glassy GeTeSe (atomic ratio Ge:Te:Se = 15:51:34) / r²SCAN (remark: a learned potential made the glass) / static relative permittivity εr: 19.4
glassy GeSbSe (atomic ratio Ge:Sb:Se = 6:17:77) / r²SCAN (remark: a learned potential made the glass) / static relative permittivity εr: 15.4
glassy SiAsSe (atomic ratio Si:As:Se = 37:6:57) / r²SCAN (remark: a learned potential made the glass) / static relative permittivity εr: 7.43
amorphous Hf78Si17Al5 oxide / r²SCAN (remark: a learned potential made the glass) / static relative permittivity εr: 14.8